First-principles data

tetragonal Zr2NiIr2CuAl2 [P-4m2] / r2SCAN meta-GGA / elastic constant C11 264 GPa / elastic constant C12 129 GPa / elastic constant C13 163 GPa / elastic constant C33 229 GPa / elastic constant C44 72.3 GPa / elastic constant C66 35.7 GPa
monoclinic Sc6AsSe3S2 [C2/m] / r2SCAN meta-GGA / average net Bader charge per Sc atom 1.61 e / average net Bader charge per As atom -1.89 e / average net Bader charge per Se atom -1.45 e / average net Bader charge per S atom -1.72 e
trigonal RbScPuBr6 [P-31c] / r²SCAN+rVV10 / magnetic moment at the Sc site 0.30 Bohr magnetons / magnetic moment at the Pu site 5.23 Bohr magnetons
triclinic La3NiSiS7 [P1] / r2SCAN meta-GGA / first-neighbor distance r(Si–S) 2.10 angstrom / first-neighbor distance r(Ni–S) 2.23 angstrom / first-neighbor distance r(La–S) 2.85 angstrom